| crystal | symmetry | method | remark | total magnetic moment per atom [Bohr magnetons per atom] |
|---|---|---|---|---|
| Ti₃KC₂O₂ | R-3m, rhombohedral | r2SCAN meta-GGA | - | 0.0 |
| (NH4)7Cu(NH3)(IO4)8 | P1 | HSE06+D3 | - | 0.0 |
| zinc selenate | I$\bar{4}$, no. 82 | HSE06 hybrid DFT | - | 0.0 |
| Ca$_4$TeS$_3$ | P2$_1$/m, no. 11 | r2SCAN+rVV10 | - | 0.0 |
| MgNiTi4O10 | Pmma | HSE06 hybrid DFT | - | 0.0 |
| Zr$_2$InN | P6$_3$/mmc, no. 194 | r2SCAN meta-GGA | - | 0.0 |
| Ir$_6$Pt$_2$B$_8$I | C2/m, no. 12 | r2SCAN meta-GGA | - | 0.0 |
| Ca3MgSnTe5 | R3m | r2SCAN+rVV10 | - | 0.0 |
| Rh$_2$In$_2$Sn | P2$_1$/m, no. 11 | r2SCAN meta-GGA | - | 0.0 |
| Cu$_2$VI$_5$ | Pm, no. 6 | r2SCAN meta-GGA | the magnetic order is undecided | 0.3 |
| Na$_3$Li$_8$CuAl$_{12}$O$_{24}$ | P1, no. 1 | HSE06 hybrid DFT | - | 0.0 |
| Na$_2$IrN | P3$_1$21, no. 152 | r2SCANh | - | 0.0 |